Computed values

r2SCAN+rVV10 predicts that hafnia (HfO2) (space group No. 137) has a calculated electronic band gap of 5.22 eV. As measured, HfO2 (monoclinic, P21/c) has a band gap of 5.7 eV. a test of r2SCAN's magnetic order (no splitting calculated) predicts that YCrTeO6 (space group No. 163) (remark: not an altermagnet) has an average altermagnetic spin splitting (HSE06) of 0.000 eV. r²SCAN predicts that ScGa (space group No. 221) has a calculated electronic band gap of 0.00 eV. r²SCAN gives La2NiCu3 (space group No. 25) a B_0 of 76 GPa. r²SCAN gives Eu2ZnGe3 (space group No. 194) an atomic volume of 23.1 Å3/atom. r2SCAN+rVV10 gives the La3SbN2 (101) surface (space group No. 59) a surface energy σ of 0.97 J/m^2. r2SCAN+U gives cubic LaCuO3 a B_0 of 192 GPa. rev-vdW-DF2 predicts that GeAs4Te7 (space group No. 164) has a ρ_calc of 6.31 g/cm³ and a formation energy with respect to competing phases of 1 meV atom⁻¹. r²SCAN predicts that Mn5GeSi2 (space group Amm2) has a maximum magnetic moment on an individual atom of 3.32 Bohr magnetons, a magnetic polarization J of 1.60 T, a magnitude of the spin polarisation of the Fermi-level density of states of 7 % and a FM stabilisation energy against the most favourable competing order of 32 meV per magnetic atom. r2SCAN+DMFT at 600 K gives Ca3RuO6 (space group No. 148) (double counting: following, kelvin: 600) a percentage of magnetic-ion-derived states at the poorer edge of the DMFT gap E_g, reported as 0 if E_g is zero or set by a wide band of 0.00 %. r²SCAN gives iron cobaltite (Co2FeO4) (space group No. 74) a maximum magnetic moment on an individual atom of 3.85 Bohr magnetons, a magnetic polarization J of 0.34 T and a FM stabilisation energy against the most favourable competing order of -129 meV per magnetic atom. In experiments on Co2FeO4 (spinel, Fd-3m), the saturation moment per atom is 0.14 μB (0 K). r2SCAN+rVV10 predicts that AgIn3Sb2Te2 (space group No. 115) has a magnetic moment of 0.00 μB per atom. r²SCAN predicts that CsLi2(OH)3 (space group No. 11) has a B_0 of 27 GPa. PBEsol+DMFT at 600 K with a fixed double counting, paramagnetic gives Ru5ZnSi4 (space group P4/mmm) a paramagnetic DMFT band gap of 0.0 eV, a DFT+DMFT mass enhancement factor of 1.10, a coefficient of the T-linear electronic heat capacity per formula unit in DMFT of 7.5 mJ/(mol K²), an instantaneous local moment from dynamical mean-field theory of 1.406 Bohr magnetons and a long-lived local magnetic moment (DMFT) of 0.06 Bohr magnetons. r²SCAN gives LaMn6Ge6 (space group No. 191) a ρ_calc of 7.62 g/cm³ and a cohesive energy of 3.79 eV atom⁻¹. r²SCAN predicts that C14 TiZn2 (space group P63/mmc) has a modulus of rigidity (G) of 79 GPa and an E-modulus of 194 GPa.